formula & symmetry & method & result \\
\hline
Al5 Fe1 Mg1 & P4/mmm & Meep, on r2SCAN & wire-grid PER at 193 nm 7.5 dB; WGP transmission T (λ = 193 nm) 28 % \\
NiV2Se4 & C2/m & r2SCAN+rVV10 & maximum magnetic moment on an individual atom 1.82 Bohr magnetons; saturation magnetization 0.00 T; magnitude of the spin polarization at the Fermi level 0.00 %; energy change from FM to the most stable non-FM ordering -23 meV per magnetic atom \\